SnSi$_{3}$C$_{2}$Ge$_{2}$ in Pm, no. 6, at 15 GPa by r2SCAN → D(E) averaged from about 0.2 eV below to about 0.2 eV above E$_{F}$ 0.177 states/eV per atom
CuBe$_{4}$P$_{3}$ in P$\bar{6}$m2, no. 187, at 1 GPa by PBEsol → D(E) averaged from about 0.2 eV below to about 0.2 eV above E$_{F}$ 0.358 states/eV per atom
BaReO$_{3}$ in P6$_{3}$mc, no. 186, +1% biaxial strain parallel to (0001) by PBEsol → D(E) averaged from about 0.2 eV below to about 0.2 eV above E$_{F}$ 0.480 states/eV per atom, energy difference ΔE with respect to the unstrained lattice 1.119 meV atom⁻¹, mean in-plane stress σ$_{∥}$ (positive = tensile) 1.422 GPa
Sr$_{2}$ZrNbO$_{6}$ in P4/mmm, no. 123, input structure in space group P4mm by SCAN → D(E) averaged from about 0.2 eV below to about 0.2 eV above E$_{F}$ 0.228 states/eV per atom
Hf2MoCN2 in P3m1, biaxially strained by -1% in the (0001) plane by r2SCAN → D(E) averaged from about 0.2 eV below to about 0.2 eV above E$_{F}$ 0.326 states/eV per atom
NiAs-type niobium monosulfide, +3% biaxial strain parallel to (0001) by LDA → D(E) averaged from about 0.2 eV below to about 0.2 eV above E$_{F}$ 0.651 states/eV per atom, average Fermi velocity 5.180 10⁵ m/s, energy difference ΔE with respect to the unstrained lattice 23.53 meV atom⁻¹, mean in-plane stress σ$_{∥}$ (positive = tensile) 8.648 GPa
Cd$_{2}$InSbO$_{2}$ in I4/mmm, no. 139 by PBEsol → D(E) averaged from about 0.2 eV below to about 0.2 eV above E$_{F}$ 0.138 states/eV per atom
delta′-LiAl3 in Pm-3m, +4.5% shear strain between [001] and [110] by PBE → D(E) averaged from about 0.2 eV below to about 0.2 eV above E$_{F}$ 0.321 states/eV per atom, average Fermi velocity 11.64 10⁵ m/s, energy difference ΔE with respect to the unstrained lattice 4.071 meV atom⁻¹, shear stress component 1.933 GPa